Computed values

Calculations on the H<sub>i</sub>–Mg<sub>Al</sub> pair in alpha-aluminium oxide (net spin 1 μB at charge -1 and 0 μB at charge -2, in a metastable form at charge -1) with DD-r2SCAN (remark: one charge is never the lowest (negative U); the pair isn't bound at some charges; such barriers missed their lab check, and real ones can be far lower) yield a classical capture barrier from the configuration-coordinate curves (electron capture at charge -1) of 0.15 eV, a Marcus capture barrier (electron capture at charge -1) of 0.10 eV, a classical capture barrier from the configuration-coordinate curves (hole capture at charge -2) of 1.83 eV and a Marcus capture barrier (hole capture at charge -2) of 1.26 eV.
With r2SCAN on r2SCAN+rVV10 geometries, we obtain for a Si atom (in C2H6ClSi; bonded to 2 C and Cl, and to C of the surface) of reacted SiMe3Cl (split into C2H6ClSi (on C and Si) and CH3 (on Si)) on adsorbate-free 4H-SiC(11-20) surface (coverage 0.93 per nm²) (remark: other products may be lower) a Bader charge of Si (ground state) of 2.74 e, a Bader charge of Si (with the core hole, counting its charge) of 1.68 e and an adsorbate's gain of Bader electrons with the core hole (which overstates the charge transfer) of 0.76.